{"formula": "Si(111) capped by a monolayer of H, one on each topmost Si", "case": "etch step (*Si)2SiF2 + HCl(g) → (*Si)SiClF2 + *SiH (HCl breaking the Si-Si back bond; once the site has reacted with 1 HF), periodic surface cell, 1.15 nm² in area", "xc": "rev-vdW-DF2//r2SCAN+rVV10", "remark": "not checked against measurements", "reactant adsorption energy before reaction (negative means binding) [eV]": -0.20, "reaction energy referenced to the separated reactants [eV]": -0.58}
{"formula": "silanol-terminated alpha-quartz SiO2 (0001) surface, 9.7 OH nm⁻², all geminal", "case": "etch step (*O)2Si(OH)2 + HF(g) → (*O)SiF(OH)2 + *OH (HF breaking the Si-O back bond), periodic surface cell, 1.44 nm² in area", "xc": "rev-vdW-DF2//r2SCAN+rVV10", "remark": "not checked against measurements", "reactant adsorption energy before reaction (negative means binding) [eV]": -0.55, "reaction energy referenced to the separated reactants [eV]": 0.11, "reaction energy relative to the separated reactants, at the most favorable site found [eV]": -0.15}